Q: What does PET-MAD-S 1.6 (machine-learned potential) give for body-centered cubic rhenium?
A: The E − E_hcp is 272.3 meV atom⁻¹.

Q: What does GGA-PBEsol give for TiWRuAg [#99]?
A: The electronic density of states near the Fermi level (within about 0.2 eV) is 0.556 states/eV per atom, the average vF is 3.432 10⁵ m/s, the GH is 69.85 GPa, the E_Hill is 185.9 GPa, the second-order elastic constant C11 is 303.6 GPa and the second-order elastic constant C12 is 151.6 GPa.